Computed values

At the PBEsol level, Si: silicon with 1 Cu, 1 Si and 2 H added, in charge state +1, structure fc91fd shows an energy relative to the initial configuration of -0.12 eV.
At the PBEsol level, InSe: monolayer InSe with 3 S added and 1 Se removed, structure 7b4e70 shows an energy relative to the initial configuration of 0.12 eV.